Simulation summary

According to DFT-HSE06, H on O's site in a stack of monoclinic HfO2(010) between TiN(001) electrodes with 3.7 more O per nm² (2.0 Å from the outermost atomic plane of the electrode at interface 1, coordinated by 2 Hf and 1 Ti, 9.4×10¹³ cm⁻²) (remark: one site in one model) has a number of electrons the electrode gains from the defect, from Bader analysis of 0.57 and a net Bader charge of the H atom of -0.66 e. According to r²SCAN+rVV10, an MFM capacitor at 0 V (ferroelectric: tetragonal P4mm PbTiO3 (001), both electrodes: Pt (001)) (13 cation planes thick, ending in PbO, fcc Pt strained to fit the film, abrupt single-domain model, at the interface that the polarization points away from) (remark: not checked against measurements) has a number of contacts per unit area between film O and electrode Pt atoms of 6.6 per nm², a shortest O(film)–Pt(electrode) distance of 1.99 angstrom, an average contact length d_avg from oxygen in the film to platinum in the electrode of 1.99 angstrom, a number of contacts per unit area between film Pb and electrode Pt atoms of 6.6 per nm², a shortest Pb(film)–Pt(electrode) distance of 2.75 angstrom and an average contact length d_avg from lead in the film to platinum in the electrode of 2.75 angstrom. According to ωB97M-V//ωB97X-D3(BJ), the W⁻ + Br dissociation channel of gas-phase WBr⁻ (remark: not checked against measurements; includes a large, rough spin-orbit shift; a ground state's spin is unsure) has a dissociation energy D_0 of 4.27 eV. According to HSE06//r²SCAN+rVV10, the reaction HCl(g) → HCl(surface, split or whole) on initially clean m-HfO2(-111) with an adsorbed HCl density of 1.5 × 10¹⁴ cm⁻² (A = 1.31 nm² per surface cell) (remark: not checked against measurements) has a mean energy of reaction for building up this coverage from zero of -1.83 eV and a mean energy of reaction for raising the coverage from 0.8 per nm² to this value of -1.82 eV. According to rev-vdW-DF2 with HSE06 band edges, an interstitial Cr atom in Pb2ZrTiO6 (No. 160) (atoms exchanged with reservoirs of the pure elements) (remark: a lower state may be missing; not checked against measurements) has a ΔHf (EF = E_VBM + Eg/2) of 0.34 eV and a most stable charge state with the Fermi level at midgap of 2 e. At the r²SCAN+rVV10 level, a C atom (in C2H7Si; bonded to 3 H and Si; one of 2 alike) of the adsorbed product of the step O-SiMe2(NMe2)* → O-SiHMe2* + MeN=CH2 (earlier: SiMe2(NMe2)2 binds at O-H and loses NMe2 as HNMe2) on low-cristobalite SiO2 (101) facet terminated by single silanols at 4.9/nm² (adsorbed at a surface density of 0.61 × 10¹⁴ per cm²) (remark: the product may have lower forms) shows a r(C-H) of 1.09 angstrom, a r(C-Si) of 1.85 angstrom and a Δz above the uppermost heavy atom of the adsorbate-free surface of 2.3 angstrom. At the rev-vdW-DF2 + harmonic transition-state theory level, inward diffusion of H at the Pt(111) surface (2.1 H atoms/nm², from its most stable site on the surface to that up to 2.15 Å deep, no tunneling) shows a log10 of the rate coefficient in 1/s at 200 °C of 4.1, a log10 of the rate coefficient in 1/s at 300 °C of 5.7 and a log10 of the rate coefficient in 1/s at 400 °C of 6.9. According to transition-state theory on r²SCAN+rVV10, the reaction HfCl4 → HfCl3* + Cl* at a full inhibitor layer of acetic acid (bound by AcOH → C2H3O2* + ½ H2; 7.4 per nm²), less one molecule per cell, on bare W(110) (1.48 nm² cell, gas at 10 Pa) (remark: not checked against measurements; the inhibitors move aside, over an unknown barrier; with estimated vibrations) has a log10 A (s⁻¹), reaction from the adsorbed state, 250 °C of 11.3 and a log10 of the forward rate constant from the adsorbed state (s⁻¹) at 250 °C of -6.4. At the HSE06 on r²SCAN geometries level, an O atom (bonded to 2 In and 2 Zn; 2.71 Å from the defect) at an O vacancy holding one H (charge +1; as H on metal; the missing O was bonded to 1 In, 1 Ga and 2 Zn; nearest metals Zn at 1.9 Å, Zn at 1.9 Å, In at 2.3 Å, Ga at 2.9 Å and Ga at 3.6 Å) in amorphous indium gallium zinc oxide with an atomic ratio of In:Ga:Zn = 1:1:2 (remark: such values missed their lab check; a learned potential made the glass) shows a ¹⁷O quadrupolar coupling constant C_Q of -1.89 MHz. According to a collision-limit estimate on ωB97M-V//PBE0-D3(BJ), the gas-phase reaction InH2Cl → InHCl + H (remark: not checked against measurements) has a maximum possible log10 k∞ at 200 °C, k∞ in s⁻¹ of -15.5, a maximum possible log10 k∞ at 300 °C, k∞ in s⁻¹ of -9.9 and a maximum possible log10 k∞ at 400 °C, k∞ in s⁻¹ of -5.9. At the ωB97M-V/C-PCM//B3LYP-D4 with no outer waters and a literature proton hydration energy level, the reaction of [TiOCl2(H2O)3] with H⁺ and Cl⁻ in water to give [TiCl3(OH)(H2O)2] and H2O (remark: not checked against measurements, and ωB97M-V/SMD's mean absolute error on binding constants is 8.1 log units; a structure keeps a stray imaginary mode) shows a log K at 25 °C of -1.4. According to ωB97X-D3(BJ), the reactant complex of the gas-phase abstraction Pt(CH3)3Cp + H → Pt(CH2)(CH3)2Cp + H2 (spin-1/2 state) has an entropy difference ΔS vs. free reactants (298 K, 1 bar) of -61.1 J/(mol K), a q_Hirshfeld (first reactant fragment) of -0.02 e and a fragment spin population of reactant 1 of 0.02.